At the ωB97M-V//r²SCAN+rVV10 with a CCSD(T) cluster correction level, the reaction Si3H8(g) + H* → SiH3* + Si2H6(g) (exchange with a surface group; the molecule's Si atom gives one of its own H atoms to the leaving group, and takes the surface's) at a surface Si atom on H-covered Si(001)-2×1, strained by +1.5% in its plane (2.44 nm² cell) (remark: not checked against measurements) shows an adsorption energy before reaction, E(adsorbed) − E(separated) of -0.60 eV, an E_rxn (separated products vs. separated reactants) of -0.28 eV, a reaction energy to the adsorbed product state, referenced to the separated reactants, before desorption of -0.63 eV and a desorption energy of the gas-phase product of 0.35 eV.